First-principles data

Calculations on Pt3AgGa2 (P4/mmm, No. 123) with r2SCAN yield a bare intraband plasma frequency ħω_p of 6.64 eV, a minimum unscreened ħω_p over polarizations of 6.11 eV, a quasi-static Q_LSPR (−ε_1/ε_2) at 633 nm of 0.21, a total solar absorptance of an opaque surface of 37 %, a daylight transmission at 10 nm thickness of 30 % and a spectral width of the hyperbolic regime of 0.00 eV.

With r²SCAN+U+rVV10, we obtain for Tl2CoBr4 (P21/m) a shortest Co–Br distance of 2.40 Å and a shortest Tl–Br distance of 3.24 Å.

With r2SCAN, we obtain for Fe5Co (P4/mmm) (remark: metallic, and in good metals electrons carry most of the heat) a K/μ of 2.25, a longitudinal speed of sound of 6.03 km s⁻¹, a transverse speed of sound of 3.19 km s⁻¹, a Debye velocity of 3.56 km s⁻¹, a θ_D of 469 K and a minimum phonon thermal conductivity of 1.3 W/(m K).

With r²SCAN+rVV10, we obtain for HfSnS3 (Pnma, No. 62) a pressure derivative of the band gap of -127 meV/GPa, a computed bandgap volume deformation potential α_V of 3.83 eV, a computed volume deformation potential of the minimum direct band gap of 3.73 eV and an incompressibility K of 30.1 GPa.

With r2SCAN, we obtain for YbHgPb (P63/mmc, No. 194) an ε_1 at 633 nm of -8.6 and an imaginary permittivity ε″ at 633 nm of 18.

With r2SCAN, we obtain for Y5SiS4 (I4/m, No. 87) a shortest Y–Si distance of 2.77 Å and a shortest Y–S distance of 2.78 Å.

Calculations on Cr3Se2S2 (C2/m, No. 12) with r2SCAN yield a μ_Se of -0.14 μ_B and a μ_S of -0.08 μ_B.

With r²SCAN+U+rVV10, we obtain for CsSrCu2Cl6 (P-1, No. 2) a magnetisation μ_0M of 0.044 T.

Calculations on K2MnP2S7 (P-1) with HSE06 yield a computed VBM–CBM gap of 1.23 eV.

Calculations on NiRh4Al5 (P4/mmm, No. 123) with r2SCAN yield an ε_1 at 633 nm of -1.1 and an imaginary permittivity ε″ at 633 nm of 13.

With r²SCAN shifted to the HSE06 gap, we obtain for Y3CuSiS7 (P63, No. 173) a n(E ⊥ c) at 589 nm of 2.73 and a refractive index n in the crystallographic c direction at λ = 589 nm of 2.64.

Calculations on CaMg2Sn3 (Cmmm, No. 65) with r2SCAN yield an average Ca Bader charge of 1.28 e, an average Mg Bader charge of 1.41 e and an average Sn Bader charge of -1.37 e.

With r2SCAN, we obtain for YPd2Ga2 (I4/mmm) an atomic volume of 18.2 Å3/atom.

With HSE06, we obtain for SrTiH5 (Pnma) a computed VBM–CBM gap of 1.84 eV.

Calculations on Mg3Pd2CuIn3 (P-62m) with r2SCAN yield a shortest Cu–In distance of 2.70 Å, a shortest Pd–In distance of 2.79 Å and a shortest Mg–Pd distance of 2.87 Å.

Calculations on Ba6ZnN2 (C2/m, No. 12) with r²SCAN+rVV10 yield a resistivity–mean free path product along the worst axis of 453 ×10⁻¹⁶ Ω m².

Calculations on PdRhTiSe4 (Cm, No. 8) with r2SCAN yield an atomic volume of 19.4 Å3/atom.

With r2SCAN, we obtain for SrMg9Cu3 (C2/m) a L* value of 91, a CIELAB a* of -1, a b* (CIELAB color) of 3 and a chroma C* of 3.

With r²SCAN+U+rVV10, we obtain for Ag2CoCl4 (I-42m, No. 121) a heat of formation of -0.73 eV per atom.

With r2SCAN, we obtain for Mg4SnBi (C2/c, No. 15) an average Mg Bader charge of 1.39 e, an average Sn Bader charge of -3.15 e and an average Bi Bader charge of -2.41 e.

With r2SCAN, we obtain for GdV6Sn6 (P6/mmm, No. 191) a resistivity–mean free path product along the worst axis of 36.9 ×10⁻¹⁶ Ω m² and a transport spin polarisation of 6 %.

With r2SCAN, we obtain for Cu8In3Sn (R3m, No. 160) a Cu 3d contribution to N(E_F) in states per eV per Cu atom of 0.057, an In 5s contribution to N(E_F) in states per eV per In atom of 0.11, an In 5p contribution to N(E_F) in states per eV per In atom of 0.19, a Sn 5s contribution to N(E_F) in states per eV per Sn atom of 0.13 and a Sn 5p contribution to N(E_F) in states per eV per Sn atom of 0.19.

With r2SCAN, we obtain for Fe2Pt5Ge (Pbam, No. 55) an average Fe Bader charge of 0.94 e, an average Pt Bader charge of -0.52 e and an average Ge Bader charge of 0.73 e.

Calculations on AgInGeS3 (Cmcm, No. 63) with r2SCAN yield an occupied Ge 4s band centre relative to the VBM of -6.97 eV, a number of 4p electrons per germanium atom in filled states of 2.0, a number of 3p electrons per sulfur atom in filled states of 4.6 and an occupied S 3p band centre relative to the VBM of -2.76 eV.